CsCl-type RuAl, -0.75% biaxial strain in the (110) plane
functional: LDA
remark: without LO-TO splitting
highest zone-center phonon: 343 cm-1

Br2 Cl3 Fr2 Na3 [Cm, monoclinic]
functional: PET-MAD-S 1.6 (machine-learned potential)
bulk modulus: 17 GPa

Mg1 Pb3 S4 [C2/m, monoclinic]
functional: LC-ωPBE
calculated band gap: 5.28 eV

SiSe2 [I-42d], +1.2% biaxial strain in the (001) plane
functional: PET-OMat-S (machine-learned potential)
energy relative to the unstrained cell: 0.422 meV/atom
mean in-plane stress, positive in tension: 0.206 GPa